Compound  Space group  Method  Magnetic moment per atom [Bohr magnetons per atom]
MnPt5Zn4  P4/mmm  rVV10  0.43